Calculated properties

Y2CrN in R-3m, rhombohedral was studied in MS-B86bl, where its calculated bandgap equals 0.00 eV. Within HSE06 hybrid DFT, B2 TiCo in Pm-3m, cubic (biaxial ε_∥ = +1%, (110) plane) (remark: doubtful) is found to have a calculated bandgap of 0.00 eV. Experimentally, unstrained TiCo (Pm-3m) has a band gap of 0 eV (a metal, no gap). Within r2SCAN+D3(BJ)-ATM+SOC, InAl2B2As5 in R3m is found to have a calculated bandgap of 0.00 eV. Mg3Zn3S2Se2Te2 in C2, monoclinic was studied in HSE06 hybrid DFT, where its calculated bandgap equals 2.36 eV. Mg2Hg4S3Se3 in P2/m, monoclinic was studied in HSE06 hybrid DFT, where its calculated bandgap equals 0.00 eV. Within B3PW91, Ba4SSe3 in Cmmm, orthorhombic is found to have a calculated bandgap of 3.30 eV. Within SCAN, Sr2Pt2Al in Immm, orthorhombic is found to have a calculated bandgap of 0.00 eV. Within HLE16, c-Zr3N4 (+2% biaxial strain in (001), no Poisson relaxation) is found to have a calculated bandgap of 0.88 eV. As measured, unstrained Zr3N4 (cubic Th3P4 type, I-43d) has a band gap of 1.6 eV (direct; spectroscopy combined with theory, soft X-ray spectroscopy).